Calculated properties

Within GGA-PBEsol, tetragonal CuCd2GaTe4 (space group I-4) (element: Cd) (remark: with PBEsol standing in) is found to have an average ¹¹³Cd isotropic shielding of 3039 ppm.